r2SCAN+rVV10 predicts that ScBr2Cl [C2/m] has a volume of 28 Å³ per atom.